Calculated properties

We ran r²SCAN with HSE06 band edges on N on O's site in SrZr4(PO4)6 (R-3) (site 18f at 0.0 0.18 0.09, in the growth that favours it most) and found that its formation energy (E_F = E_g/2) is 1.93 eV.
We ran r²SCAN with HSE06 band edges on F at the O position in ordered Hf₀.₅Ti₀.₅O₂ (No. 88) (at the allowed chemical potentials that minimize its formation energy) (remark: further charges may be stable) and found that its formation energy (E_F = E_g/2) is -1.07 eV.
We ran r²SCAN with HSE06 band edges on a missing O atom in Sr₂P₆O₁₇ (No. 4) (Wyckoff site 2a, (x, y, z) = (0.46, 0.52, 0.56), atomic chemical potentials minimizing the defect formation energy) (remark: further charges may be stable) and found that its formation energy (E_F = E_g/2) is 1.11 eV.
We ran r²SCAN with HSE06 band edges on Li at the Ca position in orthorhombic Ca₃AsN (position 8d, fractional coordinates 0.22, 0.02, 0.72, growth limit with the lowest E_form for this defect) and found that its formation energy (E_F = E_g/2) is 0.40 eV.
When a Se-on-Te antisite defect in Al₂TeSe₂ (No. 109) (at the allowed chemical potentials that minimize its formation energy) is calculated with r²SCAN+rVV10 with HSE06 band edges, the formation energy (E_F = E_g/2) is 0.17 eV.
When F at the Se position in ZrInCuSe₃ (No. 63) (at (0, 0.37, 0.05), Wyckoff 8f, defect E_form minimized over allowed chemical potentials) is calculated with r²SCAN with HSE06 band edges, the formation energy (E_F = E_g/2) is 1.02 eV.
We ran r²SCAN with HSE06 band edges on F at the O position in ordered Sn₀.₅Ge₀.₅O₂ (No. 65) (Wyckoff position 4i (0, 0.32, 0), at the chemical potential limit that most favours the defect) and found that its formation energy (E_F = E_g/2) is -1.01 eV.
We ran r²SCAN with HSE06 band edges on a missing O atom in clinoenstatite (MgSiO₃) (Wyckoff position 4e (0.39, 0.22, 0.51), at the chemical potential limit most favorable to the defect) (remark: further charges may be stable) and found that its formation energy (E_F = E_g/2) is 1.35 eV.
When interstitial As in chalcopyrite InAlAs2 (I-42d) (in the growth that favours it most) is calculated with r²SCAN+rVV10 with HSE06 band edges (remark: further charges may be stable), the formation energy (E_F = E_g/2) is 3.16 eV.
When interstitial Ni in 2H-WSe2 (P63/mmc) (in the growth that favours it most) is calculated with r²SCAN+rVV10 with HSE06 band edges (remark: further charges may be stable), the formation energy (E_F = E_g/2) is 1.11 eV.
When S at the P position in CaSr₂P₂ (No. 72) (at the allowed chemical potentials that minimize its formation energy) is calculated with r²SCAN+rVV10 with HSE06 band edges (remark: further charges may be stable), the formation energy (E_F = E_g/2) is 0.54 eV.
We ran r²SCAN with HSE06 band edges on Pb at the Bi position in orthorhombic TaBiO₄ (at the allowed chemical potentials that minimize its formation energy) (remark: further charges may be stable) and found that its formation energy (E_F = E_g/2) is 0.16 eV.
When a H interstitial in ordered ZnSe₀.₂₅S₀.₇₅ (No. 215) (at the allowed chemical potentials that minimize its formation energy) is calculated with r²SCAN with HSE06 band edges, the formation energy (E_F = E_g/2) is 1.93 eV.
We ran r²SCAN+rVV10 with HSE06 band edges on a missing Ag atom in SnAg₂TeS₂ (No. 44) (at the allowed chemical potentials that minimize its formation energy) and found that its formation energy (E_F = E_g/2) is 0.54 eV.
When a missing Sc atom in Sc₂ZnO₄ spinel (at the allowed chemical potentials that minimize its formation energy) is calculated with r²SCAN with HSE06 band edges, the formation energy (E_F = E_g/2) is 2.54 eV.
When Pb at the Bi position in Cr₂BiAgO₈ (No. 82) (in equilibrium with the host's decomposition products) is calculated with r²SCAN with HSE06 band edges (remark: By its imaginary polar vibration the perfect crystal would distort at 0 K, and these numbers are for the undistorted form), the formation energy (E_F = E_g/2) is 0.69 eV.